First-principles data

When gaseous 4-MeC6H4NH2 (name: 4-methylaniline) is calculated with r2SCAN-D4//ωB97X-D3(BJ), the adiabatic ionization energy is 7.15 eV. We ran ωB97M-V//ωB97X-D3(BJ) on gaseous InCl(OSiMe3) (name: chloro(trimethylsiloxo)indium) (remark: not checked against measurements) and found that its adiabatic ionization energy is 7.44 eV. When gaseous IrCl3(OH) (name: trichloro(hydroxo)iridium) is calculated with ωB97M-V//ωB97X-D3(BJ) (remark: not checked against measurements), the adiabatic ionization energy is 9.41 eV, the vertical electron affinity is 4.26 eV, the adiabatic electron affinity is 4.46 eV and the anion vertical detachment energy is 4.63 eV. We ran CCSD(T)//ωB97X-D3(BJ) on gaseous N2H (name: diazenyl radical) (remark: the neutral has a lower form) and found that its adiabatic ionization energy is 8.18 eV. When gaseous Ga(NHMe) (name: (methylamido)gallium) is calculated with CCSD(T)//ωB97X-D3(BJ) (remark: not checked against measurements), the adiabatic ionization energy is 7.95 eV. We ran ωB97M-V//ωB97X-D3(BJ) on gaseous GaH2(NMe2) (name: (dimethylamido)dihydridogallium) (remark: not checked against measurements) and found that its adiabatic ionization energy is 7.87 eV. When gaseous PtH (name: platinum monohydride) is calculated with B2GP-PLYP-D3(BJ)//ωB97X-D3(BJ) (remark: not checked against measurements; includes a large, rough spin-orbit shift; the ion may have a lower form), the adiabatic ionization energy is 9.46 eV. When gaseous HCl (name: hydrogen chloride) is calculated with CCSD(T)//ωB97X-D3(BJ) (remark: not checked against measurements), the adiabatic ionization energy is 12.65 eV.